- (001)Si/SiO2 structure (model no. 2), Si atom (bonded to 1 O at 1.64 Å, 1 H at 1.65 Å and 2 Si at 2.33 to 2.35 Å; bonded to the added H; 2.8 Å into the Si from the interface) at an O vacancy with added H (charge +1; 1.3 Å into the Si from the interface) in a stack: r2SCAN ΔSCF on HSE06 geometries (remark: atoms' shifts narrowly missed their lab check; one small model of the interface; the frozen core made Si's shifts 12% too large in test molecules) Si 2p binding energy shift with respect to the average in the interior of defect-free silicon 2.01 eV
- c-Si, In on a lattice site neighboring Sb on a lattice site (InSi–SbSi), charge 0, atom: Si with 3 Si at 2.33 Å and 1 In at 2.50 Å, 2.5 Å from the defect: HSE06 ΔSCF on r2SCAN geometries (remark: such values missed their lab check; one k-point can split like atoms by about 0.3 eV; the frozen core may make Si's shifts 10 to 20% too large) Si 2p core-electron binding energy shift (ΔCEBE) relative to the pristine lattice -0.52 eV